Crystal & Case & Functional & Remark & Result \\
\hline
bare Ru(0001) & reaction C6H5S* + H2O → PhSH + OH* at a full inhibitor layer of benzenethiol (bound by PhSH → C6H5S* + ½ H2; 1.9 per nm²), 1.57 nm² cell & r2SCAN+rVV10 & - & lower bound on the transition state's imaginary frequency 110 cm-1; zero-point correction to the transition-state energy (relative to the separated reactants) 0.01 eV \\
F-covered TiN(111) with all sites of the next N plane occupied by F & reaction Ru(dmbd)(CO)3 → Ru(dmbd)(CO)2* + CO (Ru(dmbd)(CO)3 = tricarbonyl(2,3-dimethylbutadiene)ruthenium), 0.93 nm² cell & r2SCAN+rVV10 & - & lower bound on the transition state's imaginary frequency 56 cm-1; zero-point correction to the transition-state energy (relative to the separated reactants) -0.05 eV \\
Si(100)-(2×1), with one H on each dimer atom, carrying the product of Si-H* + Ru(C6H6)(chd) → Si-Ru(C6H6)(chd·H)* & reaction Ru(C6H6)(chd·H)* + H2 → Ru(chd·H)(H2)* + C6H6 (with the co-reactant's H-H bond parted), 1.18 nm² cell & r2SCAN+rVV10 & - & lower bound on the transition state's imaginary frequency 177 cm-1; zero-point correction to the transition-state energy (relative to the separated reactants) 0.04 eV \\
AlN(0001), with NH2 on three in four of the top Al atoms and NH3 on the rest, carrying the product of Ru(PhEt)(Et-chd) → Ru(PhEt)* + Et-chd & reaction Ru(PhEt)* + H2 → Ru(H2)* + PhEt (with the co-reactant's H-H bond parted), 1.00 nm² cell & r2SCAN+rVV10 & the polar slab has an unscreened field; the precursor's own reaction is doubtful & lower bound on the transition state's imaginary frequency 183 cm-1; zero-point correction to the transition-state energy (relative to the separated reactants) 0.09 eV \\
OH/4H-SiC(0001) (one OH on every first-layer Si) & reaction O-H* + HfCp(NMe2)3 → O-Hf(C5H5)(NMe2)2* + HNMe2 (HfCp(NMe2)3 = (cyclopentadienyl)tris(dimethylamido)hafnium), 0.98 nm² cell & r2SCAN+rVV10 & on the hexagonally stacked one of this polytype's two terraces & lower bound on the transition state's imaginary frequency 525 cm-1; zero-point correction to the transition-state energy (relative to the separated reactants) -0.01 eV \\
p(2×2) asymmetric-dimer structure of clean Si0.5Ge0.5(100) & reaction Si3H8 → SiH2(SiH3)* + SiH3*, 1.22 nm² cell & r2SCAN+rVV10 & an unconfirmed saddle; one random arrangement of the alloy & lower bound on the transition state's imaginary frequency 114 cm-1 \\
amorphous WO3 with 4.1 OH per nm² (a model of tungsten's native oxide), carrying the product of O-H* + MoCp2H2 → O-MoH2(C5H5)* + CpH & reaction MoH2(C5H5)* + H2 → MoH3(C5H5)* + H* (with that H on an atom that held the fragment), 1.46 nm² cell & r2SCAN+rVV10 & an unconfirmed saddle; one patch of a glass that a learned potential made & lower bound on the transition state's imaginary frequency 1189 cm-1; zero-point correction to the transition-state energy (relative to the separated reactants) 0.12 eV \\
a-Al2O3 (7.2 OH/nm²) & reaction O-H* + Hf(OiPr)4 → O-Hf(OiPr)3* + iPrOH (Hf(OiPr)4 = tetraisopropoxohafnium), 2.22 nm² cell & r2SCAN+rVV10 & one patch of a glass that a learned potential made; the slab has a lower form & lower bound on the transition state's imaginary frequency 643 cm-1; zero-point correction to the transition-state energy (relative to the separated reactants) 0.01 eV \\
amorphous Ta2O5 with 4.7 OH per nm², carrying the product of Ru(PhEt)(Et-chd) → RuC8H12* + C8H10* (and then C8H10 leaves to the gas) & reaction Ru(Et-chd)* + H2 → Ru(H2)* + Et-chd (with the co-reactant's H-H bond parted), 1.27 nm² cell & r2SCAN+rVV10 & one patch of a glass that a learned potential made; the precursor's own reaction is doubtful; the slab has a lower form & lower bound on the transition state's imaginary frequency 165 cm-1; zero-point correction to the transition-state energy (relative to the separated reactants) 0.12 eV \\
bare a-HfO2 & reaction Mo(PhEt)2 → Mo(PhEt)* + PhEt (Mo(PhEt)2 = bis(ethylbenzene)molybdenum), 1.19 nm² cell & r2SCAN+rVV10 & an unconfirmed saddle; one patch of a glass that a learned potential made & lower bound on the transition state's imaginary frequency 66 cm-1; zero-point correction to the transition-state energy (relative to the separated reactants) 0.02 eV \\